Calculated properties

Within DFT-r2SCAN, the nickel copper zinc nitride Ni9Cu3Zn4N4 in Pm-3m is found to have a density of 8.12 g/cm³, a cohesive energy of 4.01 eV/atom and a states at Fermi level of 0.464 per eV per atom.